Simulation summary

We ran DFT (PBEsol) on a neutral Hf monovacancy (V_Hf) in AlHf4Ni (space group P4/mcc) (24 atoms/cell) and found that its density of states within about 0.4 eV of the Fermi level is 1.066 states/eV per atom.

When a neutral Ag monovacancy (V_Ag) (next to 6 Ag and 8 Sc) in Ag5CuSc6 (space group Immm) (24 atoms/cell) is calculated with HSE12s, the density of states within about 0.4 eV of the Fermi level is 0.616 states/eV per atom.

We ran TPSS on Si8Ti5Zr3 (space group Pm) and found that its density of states within about 0.4 eV of the Fermi level is 0.377 states/eV per atom.

When HfIr10Ta5 (space group P2/m) is calculated with DFT (r2SCAN), the density of states within about 0.4 eV of the Fermi level is 0.546 states/eV per atom and the energy of mixing from Hf3Ir5 and Ta3Ir5 in the Pbam structure is 17.36 meV/atom.